1. K₂NaInCl₄ (space group P2/m, no. 10): r2SCAN+rVV10 Cl 3p-band center vs. VBM (occupied states) -2.67 eV
2. NaAgPb₂I₆ (space group R3, no. 146): r2SCAN+rVV10 I 5p-band center vs. VBM (occupied states) -1.68 eV
3. TlCoMnCl₆ (space group P1, no. 1): r2SCAN+U+rVV10 Mn 3d-band center vs. VBM (occupied states) -3.96 eV, n(Cl 3p) per atom summed over filled states 5.5, Cl 3p-band center vs. VBM (occupied states) -2.50 eV
4. NaLaTeS (space group R-3m, no. 166): r2SCAN+rVV10 Te 5p-band center vs. VBM (occupied states) -1.01 eV, n(S 3p) per atom summed over filled states 4.7, S 3p-band center vs. VBM (occupied states) -1.93 eV
5. NaLaSeS (space group R3m, no. 160): r2SCAN+rVV10 S 3p-band center vs. VBM (occupied states) -1.39 eV
6. K2AgLaBr6 (space group P21/c): r2SCAN+rVV10 La 4f-band center vs. VBM (occupied states) -1.28 eV, n(Br 4p) per atom summed over filled states 5.5, Br 4p-band center vs. VBM (occupied states) -1.79 eV
7. K₃Mg₂PaSe₆ (space group C2/m, no. 12): r2SCAN+rVV10 Se 4p-band center vs. VBM (occupied states) -1.35 eV
8. CsAsS₂ (space group C2/c, no. 15): r2SCAN+rVV10 S 3p-band center vs. VBM (occupied states) -2.04 eV
9. Cu₂ZnSiS₄ (space group Pmn2₁, no. 31): r2SCAN S 3p-band center vs. VBM (occupied states) -4.39 eV
10. TlHgInCl4 (space group C2/m): r2SCAN+rVV10 In 5s-band center vs. VBM (occupied states) -7.54 eV, n(In 5p) per atom summed over filled states 1.3, n(Cl 3p) per atom summed over filled states 5.4, Cl 3p-band center vs. VBM (occupied states) -2.64 eV
11. Cu₂SiSe₂S (space group Cmc2₁, no. 36): r2SCAN S 3p-band center vs. VBM (occupied states) -5.47 eV
12. Ag₂Cr₃NbS₈ (space group P222₁, no. 17): r2SCAN S 3p-band center vs. VBM (occupied states) -3.42 eV